Computed values

crystal & space group & case & theory & remark & result \\
\hline
thortveitite (Sc2Si2O7) & C2/m & V substituting for Si, 1 in 8 & DFT (r2SCAN) & - & energy of substitution 1.8 eV \\
In5GaP3As3 & Pmm2 & N substituting for P (site 3 of 3), 1 in 6 & hybrid DFT (HSE06) & - & energy of substitution 1.7 eV \\
Mg2Ru2Sn & P4/mbm & (100) surface plane, 6.6 Å slab & SG4 & doubtful: it includes the strain energy of another functional's geometry & surface formation energy 1.7 J/m^2 \\
ZrTiPd2Cu2Al2 & P-4m2 & neutral titanium-on-zirconium antisite defect, 32-atom supercell & HSE03 & - & N(E) within ~0.4 eV of E_F 0.376 states/eV per atom \\
MgZnPbMnO6 & R3 & - & DFT-PBEsol & - & heat of formation -1.6 eV/atom \\
SnGe3O8 & Pmmm & - & DD-RSH-CAM & - & calculated maximum bandgap in the neighbourhood of the Fermi energy 4.690 eV; calculated E_LUMO − E_HOMO 4.690 eV \\
Pb4Cd3SeTe6 & P-1 & Na substituting for Cd (site 2 of 2), 1 in 6 & hybrid DFT (HSE06) & doubtful: it includes the strain energy of another functional's geometry & energy of substitution -0.5 eV \\
Y2PtGa2 & C2/m & (010) surface plane, 8.5 Å slab & DFT (r2SCAN) & doubtful: the cells may differ in a second way, such as a distortion that only some of them made, so their differences needn't come from the stated change & N(E) within ~0.2 eV of E_F 0.553 states/eV per atom \\
TiTaZnC & R3m & (11-20) surface plane, 4.6 Å slab & DFT-PBEsol & - & surface formation energy 2.6 J/m^2 \\
BaSr3Zn2 & P4mm & - & DFT (r2SCAN) & - & heat of formation -0.1 eV/atom \\
CuSn2SeS3 & R-3m & neutral C interstitial, 28-atom cell & DFT-PBEsol & - & maximum host-atom displacement 1.507 angstrom \\
Sc2InAl2N5 & Imm2 & (010) surface plane, 8.8 Å slab & HSE12 & - & electron affinity χ 1.7 eV \\